Relaxed structures from a DFT study of SiHCl2 adsorbed on Ru/Si-terminated CsCl-type RuSi(110) precovered with 7.2 Cl per nm²

They can include metastable forms and reference structures, such as a clean host or a free molecule. Learned potentials proposed many of the starting structures, and made any amorphous part.

A slab (Cl9HRu32Si33), relaxed in rev-vdW-DF2 with the first 32 atoms held:
75
Lattice="10.1525 0 0 -3.3842 9.5719 0 0 0 22.5" pbc="T T F"
Ru 0.846 1.196 6
Si 3.384 1.196 6
Ru 5.922 1.196 6
Si 8.46 1.196 6
Si 0 3.59 6
Ru 2.538 3.59 6
Si 5.076 3.59 6
Ru 7.614 3.59 6
Ru -0.846 5.982 6
Si 1.692 5.982 6
Ru 4.23 5.982 6
Si 6.768 5.982 6
Si -1.692 8.375 6
Ru 0.846 8.375 6
Si 3.384 8.375 6
Ru 5.922 8.375 6
Si 0 0 8.072
Ru 2.538 0 8.072
Si 5.076 0 8.072
Ru 7.614 0 8.072
Ru -0.846 2.393 8.072
Si 1.692 2.393 8.072
Ru 4.23 2.393 8.072
Si 6.768 2.393 8.072
Si -1.692 4.786 8.072
Ru 0.846 4.786 8.072
Si 3.384 4.786 8.072
Ru 5.922 4.786 8.072
Ru -2.538 7.179 8.072
Si 0 7.179 8.072
Ru 2.538 7.179 8.072
Si 5.076 7.179 8.072
Ru 0.841 1.179 10.018
Si 3.336 1.225 10.116
Ru 5.868 1.2 10.127
Si 8.489 1.189 10.119
Ru 2.56 3.613 10.082
Ru 7.576 3.6 10.077
Ru -0.867 5.993 10.102
Ru 5.945 8.35 10.096
Si 0.017 3.58 10.166
Si 5.068 3.586 10.198
Si 1.683 5.977 10.228
Ru 4.242 5.987 10.186
Si 6.799 6.005 10.164
Ru 0.886 8.327 10.184
Si 3.423 8.342 10.198
Si -1.682 8.41 10.183
Ru -0.832 2.371 12.041
Ru 7.632 0.073 12.081
Ru 2.548 0.182 12.093
Si 6.823 2.399 12.119
Ru 0.81 4.713 12.137
Si 3.262 4.726 12.172
Ru 6.023 4.785 12.247
Ru -2.508 7.24 12.2
Si -0.068 7.183 12.241
Si 1.856 9.513 12.153
Si 0.118 0.058 12.289
Ru 4.191 2.511 12.314
Ru 2.569 7.145 12.295
Si 5.154 7.184 12.267
Si 8.435 4.799 12.386
Si 1.679 2.453 12.856
H 6.082 5.081 13.935
Cl 4.176 0.659 14.037
Cl 9.05 0.537 14.183
Si 5.16 3.674 14.221
Cl -0.749 4.495 14.331
Cl 0.941 7.202 14.252
Cl 4.176 7.259 14.28
Cl -2.503 7.358 14.576
Cl 1.543 2.26 14.958
Cl 6.56 2.576 15.313
Cl 3.954 4.389 15.726

A slab (Cl9HRu32Si33), relaxed in rev-vdW-DF2 with the first 32 atoms held:
75
Lattice="10.1525 0 0 -3.3842 9.5719 0 0 0 22.5" pbc="T T F"
Ru 0.846 1.196 6
Si 3.384 1.196 6
Ru 5.922 1.196 6
Si 8.46 1.196 6
Si 0 3.59 6
Ru 2.538 3.59 6
Si 5.076 3.59 6
Ru 7.614 3.59 6
Ru -0.846 5.982 6
Si 1.692 5.982 6
Ru 4.23 5.982 6
Si 6.768 5.982 6
Si -1.692 8.375 6
Ru 0.846 8.375 6
Si 3.384 8.375 6
Ru 5.922 8.375 6
Si 0 0 8.072
Ru 2.538 0 8.072
Si 5.076 0 8.072
Ru 7.614 0 8.072
Ru -0.846 2.393 8.072
Si 1.692 2.393 8.072
Ru 4.23 2.393 8.072
Si 6.768 2.393 8.072
Si -1.692 4.786 8.072
Ru 0.846 4.786 8.072
Si 3.384 4.786 8.072
Ru 5.922 4.786 8.072
Ru -2.538 7.179 8.072
Si 0 7.179 8.072
Ru 2.538 7.179 8.072
Si 5.076 7.179 8.072
Ru 0.85 1.167 10.038
Ru 2.552 3.613 10.029
Ru 5.945 1.217 10.055
Ru 7.612 3.632 10.107
Ru -0.856 6.01 10.104
Ru 4.269 5.977 10.103
Ru 0.842 8.399 10.059
Ru 5.936 8.356 10.097
Si 3.319 1.147 10.19
Si 8.503 1.183 10.185
Si 0.052 3.576 10.189
Si 5.058 3.568 10.152
Si 1.679 6.012 10.168
Si 6.769 5.99 10.206
Si -1.7 8.381 10.238
Si 3.39 8.416 10.191
Si 6.744 2.322 12.087
Ru -0.732 2.413 12.087
Ru 4.19 2.381 12.142
Si 3.322 4.735 12.094
Ru 0.933 4.79 12.118
Ru 2.51 7.292 12.078
Ru 2.511 0.003 12.213
Ru 7.62 0.079 12.153
Ru 5.858 4.701 12.214
Ru 7.577 7.129 12.245
Si 8.363 4.741 12.35
Si -0.018 7.116 12.341
Si 5.042 7.077 12.372
Si 0.019 0.044 12.457
Si 5.029 0.017 12.598
Si 1.697 2.351 12.922
H 5.946 4.628 13.954
Si 4.944 3.282 14.239
Cl 8.72 3.661 14.249
Cl 8.946 0.176 14.339
Cl 0.581 6.071 14.281
Cl 3.826 7.105 14.268
Cl 0.406 9.358 14.472
Cl 7.551 7.075 14.604
Cl 1.469 2.215 15.003
Cl 6.174 2.093 15.428
Cl 3.852 4.252 15.697

A slab (Cl9HRu32Si33), relaxed in rev-vdW-DF2 with the first 32 atoms held:
75
Lattice="10.1525 0 0 -3.3842 9.5719 0 0 0 22.5" pbc="T T F"
Ru 0.846 1.196 6
Si 3.384 1.196 6
Ru 5.922 1.196 6
Si 8.46 1.196 6
Si 0 3.59 6
Ru 2.538 3.59 6
Si 5.076 3.59 6
Ru 7.614 3.59 6
Ru -0.846 5.982 6
Si 1.692 5.982 6
Ru 4.23 5.982 6
Si 6.768 5.982 6
Si -1.692 8.375 6
Ru 0.846 8.375 6
Si 3.384 8.375 6
Ru 5.922 8.375 6
Si 0 0 8.072
Ru 2.538 0 8.072
Si 5.076 0 8.072
Ru 7.614 0 8.072
Ru -0.846 2.393 8.072
Si 1.692 2.393 8.072
Ru 4.23 2.393 8.072
Si 6.768 2.393 8.072
Si -1.692 4.786 8.072
Ru 0.846 4.786 8.072
Si 3.384 4.786 8.072
Ru 5.922 4.786 8.072
Ru -2.538 7.179 8.072
Si 0 7.179 8.072
Ru 2.538 7.179 8.072
Si 5.076 7.179 8.072
Ru 5.923 8.417 10.045
Ru 5.943 1.145 10.101
Ru 0.848 1.207 10.114
Ru 2.542 3.587 10.066
Ru 7.615 3.558 10.084
Ru -0.871 5.971 10.093
Ru 4.214 5.963 10.06
Ru 0.836 8.368 10.115
Si 3.377 1.161 10.182
Si 8.47 1.202 10.225
Si -0.016 3.587 10.164
Si 5.076 3.559 10.166
Si 1.729 6.022 10.156
Si 6.71 5.988 10.199
Si -1.736 8.367 10.205
Si 3.461 8.356 10.242
Ru 4.161 2.341 12.097
Si 1.709 2.468 12.121
Ru 5.855 4.724 12.117
Ru 0.89 4.834 12.12
Si -0.01 7.16 12.139
Ru 7.465 7.16 12.112
Ru -0.806 2.477 12.206
Si 3.406 4.799 12.189
Ru 2.581 7.18 12.209
Ru -0.865 9.48 12.182
Si 1.807 9.55 12.228
Ru 7.66 0.043 12.254
Si -1.618 4.86 12.33
Si 6.85 2.426 12.381
Si 6.732 9.543 12.403
Si 5.037 7.061 12.943
Cl 4.322 0.713 14.159
Cl 6.289 3.421 14.297
Cl -1.905 6.054 14.273
Cl -2.286 9.519 14.341
Si 1.029 4.741 14.542
Cl 7.568 0.25 14.6
Cl -0.436 2.791 14.618
Cl 1.959 7.062 14.58
Cl 5.173 6.768 15.003
Cl 2.74 3.822 15.349
H 0.263 5.225 15.711

A slab (Cl7Ru32Si32), relaxed in rev-vdW-DF2 with the first 32 atoms held:
71
Lattice="10.1525 0 0 -3.3842 9.5719 0 0 0 22.5" pbc="T T F"
Ru 0.846 1.196 6
Si 3.384 1.196 6
Ru 5.922 1.196 6
Si 8.46 1.196 6
Si 0 3.59 6
Ru 2.538 3.59 6
Si 5.076 3.59 6
Ru 7.614 3.59 6
Ru -0.846 5.982 6
Si 1.692 5.982 6
Ru 4.23 5.982 6
Si 6.768 5.982 6
Si -1.692 8.375 6
Ru 0.846 8.375 6
Si 3.384 8.375 6
Ru 5.922 8.375 6
Si 0 0 8.072
Ru 2.538 0 8.072
Si 5.076 0 8.072
Ru 7.614 0 8.072
Ru -0.846 2.393 8.072
Si 1.692 2.393 8.072
Ru 4.23 2.393 8.072
Si 6.768 2.393 8.072
Si -1.692 4.786 8.072
Ru 0.846 4.786 8.072
Si 3.384 4.786 8.072
Ru 5.922 4.786 8.072
Ru -2.538 7.179 8.072
Si 0 7.179 8.072
Ru 2.538 7.179 8.072
Si 5.076 7.179 8.072
Ru 0.845 1.182 10.03
Ru 2.552 3.628 10.042
Ru 5.946 1.207 10.09
Ru 7.645 3.602 10.096
Ru -0.853 6.031 10.089
Ru 4.236 6 10.095
Ru 0.861 8.415 10.083
Ru 5.948 8.36 10.088
Si 3.319 1.196 10.179
Si 8.507 1.191 10.176
Si 0.048 3.581 10.196
Si 5.058 3.568 10.168
Si 1.676 6.009 10.164
Si 6.755 5.963 10.178
Si -1.7 8.387 10.24
Si 3.418 8.385 10.18
Ru 7.643 0.084 12.138
Ru 4.09 2.324 12.141
Ru -0.742 2.393 12.097
Ru 5.881 4.716 12.103
Ru 0.896 4.835 12.125
Ru 2.523 7.23 12.091
Ru 2.503 0.029 12.183
Si 6.7 2.367 12.154
Si 3.348 4.658 12.168
Ru 7.557 7.098 12.211
Si 1.787 9.512 12.239
Si 8.421 4.723 12.307
Si 5.036 7.133 12.289
Si -0.043 7.175 12.372
Si 0.05 0.032 12.47
Si 1.63 2.465 12.866
Cl 4.231 0.692 14.186
Cl 8.407 3.579 14.271
Cl 0.496 6.089 14.32
Cl 3.911 6.752 14.267
Cl 8.892 0.101 14.351
Cl 7.416 6.916 14.559
Cl 1.614 2.525 14.976
